First-principles data

## rhombohedral tungsten diselenide (0001) (space group R3m)
r2SCAN+rVV10 results
surface energy: 0.19 J/m²

## GdFeNi2Cu2 (space group Cmmm), (100) surface
r²SCAN results
surface energy: 1.86 J/m²

## triclinic Cd3GeLi2S2Te4 (110) (space group P1)
r²SCAN results
surface energy: 0.30 J/m²

## rhombohedral Cr2NiO6Pt (0001) (space group R3)
r2SCAN+U results
surface energy: 1.65 J/m²

## orthorhombic trifluorophosphine (110) (space group Pnma)
r2SCAN+rVV10 results
surface energy: 0.08 J/m²

## tetragonal AgHgSbSnSr4 (100) (space group P4/mmm)
r²SCAN results
surface energy: 0.58 J/m²

## rhombohedral Ca6N14Ta7 (10-11) (space group R-3)
r²SCAN results
surface energy: 1.27 J/m²

## K4BeSb2 (space group R-3m), (10-11) surface
r2SCAN+rVV10 results
surface energy: 0.25 J/m²

## tetragonal AgInTe4Zn2 (100) (space group I-4)
r2SCAN+rVV10 results
surface energy: 0.66 J/m²

## rhombohedral BiO6PbYZr (01-12) (space group R3)
r2SCAN+rVV10 results
surface energy: 0.99 J/m²

## hexagonal dicalcium silicide (11-21) (space group P63/mmc)
r2SCAN+rVV10 results
surface energy: 0.18 J/m²

## orthorhombic Ag3MgSc4 (100) (space group Pmmm)
r²SCAN results
surface energy: 1.34 J/m²